DFT results

| formula | space group | case | theory | remark | specific surface energy [J m⁻²] | observed |
|---|---|---|---|---|---|---|
| ZrTi2C3 | P-3m1 | (10-10) surface, 5.5 Å thick film | r²SCAN | doubtful: it includes the strain energy of another functional's geometry | 4.10 | - |
| CoAg | R-3m | (11-20) surface, 8.0 Å thick film | PBE | doubtful: it includes the strain energy of another functional's geometry | 1.30 | - |
| Ti2NiSn | Ama2 | (1 0 0) surface, 4.6 Å thick film | PW91 | doubtful: it includes the strain energy of another functional's geometry | 1.36 | - |
| Pt2Mo-type VNi2 | Immm | (010) surface, 3.6 Å film | PET-OMat-S (machine-learned potential) | - | 2.81 | - |
| rutile (titanium dioxide) | - | (1 1 0) surface, 9.9 Å thick film | Buckingham (force field) | - | 1.80 | TiO2 (rutile, P42/mnm): mean surface energy = 2.2 J/m² (anhydrous surface) |
| WC-type molybdenum mononitride | P-6m2 | (11-20) surface, 5.7 Å thick film | PBEsol | - | 2.23 | - |
| Y2O3 | R-3c | (0001) surface, 7.6 Å film | MACE-MPA-0 (machine-learned potential) | - | 1.37 | Y2O3 (cubic, Ia-3): mean surface energy = 1.66 J/m² (surface enthalpy) |
| Sc3Ga2N5 | I4/mmm | (110) surface, 6.6 Å film | PBE | doubtful: it includes the strain energy of another functional's geometry | 0.99 | - |
| Ru3Pt | Imm2 | (1 0 0) surface, 8.1 Å thick film | PBEsol | - | 3.35 | - |
| PtPdSi2 | P21/m | (010) surface, 7.1 Å film | PET-MAD-S 1.6 (machine-learned potential) | - | 1.51 | - |
| wurtzite boron nitride | - | (10-10) surface, 6.6 Å thick film | optB88-vdW | doubtful: it includes the strain energy of another functional's geometry | 0.78 | - |
| tetragonal tungsten disilicide | I4/mmm | (0 0 1) surface, 3.9 Å thick film | PBEsol | - | 2.70 | - |
| Cs2TaCl6 | Fm-3m | (111) surface, 6.1 Å film | r²SCAN | doubtful: it includes the strain energy of another functional's geometry | 0.09 | - |
| SrSnP | P4/nmm | (100) surface, 4.3 Å film | revPBE | doubtful: it includes the strain energy of another functional's geometry | 0.63 | - |
| IrNiSi2 | Pmn2_1 | (1 0 0) surface, 7.0 Å thick film | RPBE | doubtful: it includes the strain energy of another functional's geometry | 1.84 | - |
| SrBi3 | Pm-3m | (1 1 1) surface, 8.6 Å thick film | vdW-DF-cx | - | 0.60 | - |
| half-Heusler YAuSn | - | (1 1 0) surface, 4.7 Å thick film | PET-OMAD-S (machine-learned potential) | - | 1.22 | - |
| PbCdSSe | R3m | (11-20) surface, 10.6 Å thick film | r²SCAN | doubtful: it includes the strain energy of another functional's geometry | 0.32 | - |
| TiNiGe | Pnma | (001) surface, 10.6 Å film | LDA | doubtful: it includes the strain energy of another functional's geometry | 2.79 | - |
| magnesium germanium nitride | R3m | (11-20) surface, 9.6 Å thick film | PBEsol | - | 1.22 | - |
| Ir2Co3 | Immm | (0 0 1) surface, 12.9 Å thick film | LDA | doubtful: it includes the strain energy of another functional's geometry | 3.85 | - |
| AlBN2 | P3m1 | (11-20) surface, 5.7 Å thick film | LDA | doubtful: it includes the strain energy of another functional's geometry | 0.95 | - |
| Ga3PBi2 | Imm2 | (1 0 0) surface, 8.5 Å thick film | PBEsol | - | 0.44 | - |
| Tl2PbSnTe4 | C2/m | (1 0 0) surface, 7.4 Å thick film | PET-OMAD-S (machine-learned potential) | - | 0.36 | - |
| SnSiO4 | P-42_1m | (1 0 0) surface, 4.5 Å thick film | r²SCAN | - | 0.57 | - |
| Au3Cd | Pm-3m | (1 1 1) surface, 4.9 Å thick film | PET-MAD-S 1.6 (machine-learned potential) | - | 0.74 | - |
| lead(II) sulfide | P6_3mc | (10-10) surface, 10.7 Å thick film | PW91 | doubtful: it includes the strain energy of another functional's geometry | 0.29 | - |
| GaAlPSb | R3m | (11-20) surface, 8.2 Å thick film | revPBE | doubtful: it includes the strain energy of another functional's geometry | 0.39 | - |
| RhCo2 | P-3m1 | (10-10) surface, 6.8 Å thick film | PET-OMat-S (machine-learned potential) | - | 2.29 | - |
| LiLa2TaO6 | P2_1/c | (0 1 0) surface, 11.5 Å thick film | PBEsol | - | 1.09 | - |
| In2AlNSb2 | P3m1 | (11-20) surface, 4.1 Å film | PBEsol | - | 0.21 | - |
| HfZr2N3 | P-3m1 | (10-10) surface, 5.5 Å thick film | vdW-DF-C09 | doubtful: it includes the strain energy of another functional's geometry | 3.22 | - |